Calculated properties

## tetragonal Ta₃Nb₄Mn (space group P4/mmm), (110)-oriented surface, 9.1 Å thick film
r2SCAN results
remark: doubtful: the cells may be in different spin or electronic states, so their differences needn't come from the stated change
surface energy per unit area: 2.40 J/m²

## orthorhombic TaIr₂ (space group Cmmm), (010)-oriented surface, 18.0 Å thick film
r2SCAN results
surface energy per unit area: 3.25 J/m²

## orthorhombic ScPtIn₂ (space group Cmcm), (001)-oriented surface, 11.4 Å thick film
r2SCAN+SOC results
remark: doubtful: it includes the strain energy of another functional's geometry
surface energy per unit area: 1.28 J/m²

## HgTlCl (space group P4/nmm), (100) surface, 6.5 Å film
PBEsol results
surface energy per unit area: 0.23 J/m²